Simulation summary

1. structurally amorphous Ta₇₂C₁₈N₁₀, quenched from the melt: PBEsol (remark: a learned potential made the glass) representative N-to-nearest-N distance 3.38 Å, typical separation between each N atom and its closest C atom 2.99 Å, typical separation between each N atom and its closest Ta atom 2.07 Å, representative C-to-nearest-C distance 3.14 Å, typical separation between each C atom and its closest Ta atom 2.12 Å, representative Ta-to-nearest-Ta distance 2.76 Å
2. structurally amorphous Ti₃₆Al₅₄N₁₀, quenched from the melt: PBEsol (remark: a learned potential made the glass) representative N-to-nearest-N distance 2.87 Å, typical separation between each N atom and its closest Ti atom 2.00 Å, typical separation between each N atom and its closest Al atom 2.06 Å, representative Ti-to-nearest-Ti distance 2.78 Å, typical separation between each Ti atom and its closest Al atom 2.68 Å, representative Al-to-nearest-Al distance 2.62 Å
3. structurally amorphous Ti₄₅B₃₀N₂₅, quenched from the melt: PBEsol (remark: some light atoms bonded to each other; a learned potential made the glass) representative N-to-nearest-N distance 2.67 Å, typical separation between each N atom and its closest B atom 2.82 Å, typical separation between each N atom and its closest Ti atom 1.98 Å, representative B-to-nearest-B distance 1.71 Å, typical separation between each B atom and its closest Ti atom 2.24 Å, representative Ti-to-nearest-Ti distance 2.75 Å